First-principles data

Calculations on the reaction O-SiH2(NHtBu)* + iPrOH → O-SiH2(OiPr)* + tBuNH2 (co-reactant's ligand exchange; following O-H* + SiH2(NHtBu)2 → O-SiH2(NHtBu)* + tBuNH2; the grafted Si is bonded to one O of the surface) on α-cristobalite SiO2(101) with a single-silanol density of 4.9 nm⁻² (1.63 nm² supercell) with HSE06-D3(BJ)//r2SCAN+rVV10 with a ωB97M-V cluster correction (remark: not checked against measurements) yield a reactant adsorption energy (negative if bound) of -0.89 eV and a reaction energy after byproduct desorption, relative to the separated reactants of -0.18 eV. With RPBE//r2SCAN+rVV10, we obtain for the etch step (*Si)2(*SiH)SiBr + Br2(g) → (*Si)(*SiH)SiBr2 + *SiBr (Br2 breaking the Si-Si back bond) on Si(100)-(2×1), with one H on each dimer atom (1.18 nm² cell) (remark: not checked against measurements) a reactant adsorption energy (negative if bound) of 0.09 eV and a product energy relative to the separated reactants of 0.27 eV. With rev-vdW-DF2//r2SCAN+rVV10, we obtain for the etch step (*Ge)GeF3 + HCl(g) → *GeH + GeClF3(g) (HCl breaking the last Ge-Ge back bond; once the site has reacted with 2 F2) on Ge(100)-(2×1), with one F on each dimer atom (1.28 nm² cell) (remark: not checked against measurements) a reactant adsorption energy (negative if bound) of -0.36 eV and an energy of reaction for the most favourable site examined, with reactants and products at infinite separation of 0.24 eV. With HSE06-D3(BJ)//r2SCAN+rVV10, we obtain for the etch step (*N)SiF3 + HF(g) → *NH + SiF4(g) (HF breaking the last Si-N back bond, with a neighbouring group of the surface as the proton's relay; once the site has reacted with 2 HF; the site also has a dative bond to *NH2) on β-Si3N4(10-10) with 4.5 NH2 and 4.5 NH per nm² (1.32 nm² cell) (remark: not checked against measurements) a reactant adsorption energy (negative if bound) of -0.77 eV, a reaction energy ΔEr (free reactants → free products) of -0.24 eV, a reaction energy from separated reactants to adsorbed products of -0.67 eV and a desorption energy of the gas-phase product of 0.43 eV.